First-principles data

## amorphous SiO2 surface with an OH density of 4.1 nm⁻², reaction O-H* + WF6 → O-WF5* + HF at a full inhibitor layer of (dimethylamino)trimethylsilane (bound by SiMe3(NMe2) + H* → SiC3H9* + C2H7N; 2.8 per nm²), less one molecule per cell,, surface cell area 1.45 nm²
rev-vdW-DF2//r2SCAN+rVV10 results
remark: not checked against measurements; one patch of a glass that a learned potential made; the slab has a lower form
transition-state energy (relative to the separated reactants): 0.80 eV
activation barrier (from the adsorbed state): 1.11 eV
shift of the transition-state energy by the inhibitor (inhibited less uninhibited surface, each at its best site): 0.60 eV
reaction energy (from the separated reactants to the adsorbed products): 0.30 eV
reaction energy (from the separated reactants to the separated products): 0.25 eV

## bare Ru(0001), reaction [C2H3O2]* + TiCl4 → Cl* + [C2H3O2]TiCl3* at a full inhibitor layer of acetic acid (bound by AcOH → C2H3O2* + ½ H2; 7.6 per nm²), less one molecule per cell,, 1.57 nm² cell
r2SCAN+rVV10 results
remark: not checked against measurements; from a constrained structure, not a true saddle
transition-state energy (relative to the separated reactants): -0.44 eV
activation barrier (from the adsorbed state): 0.24 eV

## amorphous Si3N4 with 4.3 NH2 and 4.3 NH per nm², reaction [C5H7O2]* + MoCl5 → Cl* + [C5H7O2]MoCl4 at a full inhibitor layer of acetylacetone (enol) (bound by Hacac + NH2* → C5H7O2* + NH3; 3.4 per nm²), 1.16 nm² cell
optB88-vdW//r2SCAN+rVV10 results
remark: not checked against measurements; a higher saddle may lie on the way; from a constrained structure, not a true saddle; its edge-sharing tetrahedra may be unusually reactive; one patch of a glass that a learned potential made; the slab has a lower form
transition-state energy (relative to the separated reactants): 2.43 eV
activation barrier (from the adsorbed state): 3.97 eV

## amorphous Al2O3 surface with an OH density of 7.2 nm⁻², reaction [C6H6N]* + MoCl5 → Cl* + [C6H6N]MoCl4 at a full inhibitor layer of aniline (bound by aniline + OH* → C6H6N* + H2O; 4.5 per nm²), less one molecule per cell,, surface cell area 1.11 nm²
r2SCAN+rVV10 results
remark: not checked against measurements; from a constrained structure, not a true saddle; one patch of a glass that a learned potential made; the slab has a lower form
transition-state energy (relative to the separated reactants): -0.47 eV
activation barrier (from the adsorbed state): 0.28 eV